Computed values

With AM05, we obtain for NiSn8 (P-62m) a ΔH_f of -0.1 eV atom⁻¹. Calculations on SrMgGe4 (P6/mmm) with vdW-DF-cx yield a ΔH_f of -0.3 eV atom⁻¹. With DFT (r2SCAN), we obtain for Ga2Al2NSb3 (Cm) a ΔH_f of -0.2 eV atom⁻¹. With DFT (LDA), we obtain for Ca2Al2S5 (P-3m1) a ΔH_f of -1.6 eV atom⁻¹.